Sr2ScO3Br in #129 was studied in HSE06, where its calculated E_g equals 5.54 eV.
KLiCeSe3 in #11 was studied in HSE06, where its calculated E_g equals 1.83 eV.
KCmTe4 in #125 was studied in r2SCAN+rVV10, where its calculated E_g equals 0.53 eV.
LiHBrCl in #8 was studied in HSE06, where its calculated E_g equals 6.26 eV.
Within r2SCAN+U, MnNbO4 in #12 is found to have a calculated E_g of 0.63 eV.
Within HSE06, CH4BaN6O4 in #2 is found to have a calculated E_g of 4.27 eV.
YbMnCoGe2 in #119 was studied in HSE06, where its calculated E_g equals 0.00 eV.
Within HSE06, CaTi2O(PO4)2 in #62 is found to have a calculated E_g of 2.26 eV.
Within HSE06, K6ICl5 in #12 is found to have a calculated E_g of 5.67 eV.
Within HSE06, K3U2ZrS6 in #12 is found to have a calculated E_g of 0.00 eV.
Within HSE06, SrNiH4 in #63 is found to have a calculated E_g of 1.27 eV.
Rb3WO3F3 in #146 was studied in r²SCAN, where its calculated E_g equals 5.02 eV.